Calculated properties

According to r²SCAN ΔSCF on r²SCAN+rVV10 geometries, a surface Al atom (bonded to 7 Al, and to C of the adsorbate; 0.4 Å above the adsorbate-free surface's top heavy atom; one of 2 alike) beside intact adsorbed C2H4 on adsorbate-free Al (111) facet (areal coverage of 0.91 per square nanometer) (remark: its lab check passed, but had no case like this) has an Al 2p3/2 core-level binding energy (CLBE, Fermi-level reference, aligned to one measured peak) of 72.46 eV, a ΔE_B(Al 2p3/2) relative to the substrate line of -0.19 eV, a ΔBE_initial(Al 2p3/2) vs. substrate peak of -0.28 eV and a screening component of the substrate-referenced aluminum 2p3/2 binding-energy shift of 0.09 eV.
According to r²SCAN ΔSCF on r²SCAN+rVV10 geometries, a surface Al atom (bonded to 3 O, and to C of the adsorbate; 0.4 Å above the adsorbate-free surface's top heavy atom) beside intact adsorbed AlMeCl2 on bare α-Al2O3(0001) (coverage 0.73 per nm²) (remark: its lab check passed, but had no case like this; its calibration, in a metal, may not carry over) has a binding energy E_b of the aluminum 2p3/2 level with respect to the vacuum level of the surface without adsorbates (calibrated to one measured line) of 79.06 eV.
According to r²SCAN ΔSCF on r²SCAN+rVV10 geometries, a surface Al atom (bonded to 3 N, and to F of the adsorbate; 0.1 Å above the adsorbate-free surface's top heavy atom) beside reacted hexafluoroacetylacetone (enol) (split into C5H2F5O2 (on Al and N) and F (on Al)) on AlN(101̄0) (clean surface) (areal coverage of 1.08 per square nanometer) (remark: its lab check passed, but had no case like this; its calibration, in a metal, may not carry over; other products may be lower) has a binding energy E_b of the aluminum 2p3/2 level with respect to the vacuum level of the surface without adsorbates (calibrated to one measured line) of 77.47 eV.